Computed values

pristine α-Al₂O₃(0001), surface Al atom (bonded to 3 O, and to N of the adsorbate; 0.3 Å above the adsorbate-free surface's top heavy atom) beside intact adsorbed NMe3, at a coverage of 0.73/nm² by PBEsol ΔSCF on r2SCAN+rVV10 geometries (remark: its calibration, in a metal, may not carry over) → EB(Al 2p3/2) (adsorbate-free surface E_vac = 0, calibrated to one experimental line) 78.03 eV
bare tungsten(110), dichlorobis(cyclopentadienyl)hafnium adsorbed on a full inhibitor layer of (dimethylamino)trimethylsilane (bound by SiMe3(NMe2) → SiC5H14N* + ½ H2; 2.0 per nm²), less one molecule per cell,, 10 Pa gas pressure, 1.48 nm² cell by transition-state theory on rev-vdW-DF2//r2SCAN+rVV10 (remark: not checked against measurements; with estimated vibrations) → log10(θ) at adsorption-desorption equilibrium for the intact molecule, 250 °C, reactions ignored 0.0
amorphous InGaZnO₄ generated with a cooling rate of 3 K/ps, metal with a share of the trapped electrons at an O vacancy holding one H (charge -1; with two electrons trapped on metals) by LAK ΔSCF on r2SCAN geometries (remark: not checked against measurements; a learned potential made the glass; most sites may ionize in a larger cell; some sites include a lasting rearrangement of the glass; most sites are probably less stable than at charge +1) → 1σ of the Ga 2p CLS (N = 14 sites with Ga as that atom) 0.22 eV
amorphous SiO₂ surface bearing 4.1 OH groups per nm², (cyclopentadienyl)tris(dimethylamido)hafnium adsorbed on a full inhibitor layer of (dimethylamino)trimethylsilane (bound by SiMe3(NMe2) + H* → SiC3H9* + C2H7N; 2.8 per nm²), less one molecule per cell,, 10 Pa gas pressure, 1.45 nm² cell by transition-state theory on rev-vdW-DF2//r2SCAN+rVV10 (remark: not checked against measurements; one patch of a glass that a learned potential made; the slab has a lower form; with estimated vibrations) → log10(θ) at adsorption-desorption equilibrium for the intact molecule, 250 °C, reactions ignored -9.4
wurtzite aluminum nitride [P6₃mc], nearest-neighbor Y_Al–V_Al pair, at the energy minimum of the migration path by r2SCAN (remark: a rival form or path lies close; not checked against measurements) → relaxation volume of the defect with charge -3, electron chemical potential at the VBM 17.0 Å^3, relaxation volume at charge -3, Fermi level at the bottom of the conduction band -3.3 Å^3
In-Ga-Zn oxide (amorphous, 2:3:1 metal atomic ratio), Ga atom (neighbours O at 1.83, 1.83, 1.88 and 1.89 Å; nearest metal Zn at 2.79 Å; 4.19 Å from the defect) at an O vacancy (charge +1; the missing O was bonded to 2 In and 1 Ga; nearest metals Ga at 1.6 Å, In at 2.5 Å, In at 2.6 Å, Zn at 2.9 Å and Ga at 2.9 Å) by HSE06 on r2SCAN geometries (remark: not checked against measurements; a learned potential made the glass; this method's Ga and In couplings were 30 to 70% too small in two measured radicals; the isotropic part lacks core polarization; this form is never the stable one in HSE06) → ⁶⁹Ga Fermi-contact hyperfine constant 112 MHz, principal value of A(⁶⁹Ga) with the smallest magnitude 107 MHz, intermediate-magnitude principal component of the gallium-69 hyperfine interaction 108 MHz, gallium-69 principal hyperfine parameter A of largest magnitude 120 MHz
one Cr atom on free-standing monolayer 1T-TiS2 with one S vacancy in the upper face by HSE06+rVV10 on r2SCAN+rVV10 geometries (remark: the same calculation in r2SCAN+rVV10 missed its lab check) → energy at the penetration transition state, referenced to the free atom -0.83 eV, energy relative to an adatom on the pristine sheet at the transition state for passing through 1.90 eV
aqueous Si-H hydrolysis of the SiGe model cluster Si(GeH₃)(SiH₃)₂-H by H2O, 3 additional explicit water molecules, pure water, associative mechanism by ωB97M-V/C-PCM//B3LYP-D4 (remark: this method missed its lab check; in ωB97M-V/SMD it lies below a neighboring minimum, so is no barrier from that side) → relative Gibbs free energy of TS1 (Si-O bond forming and 2 H transfers, 25 °C, separated reactants set to zero) 117.4 kJ mol⁻¹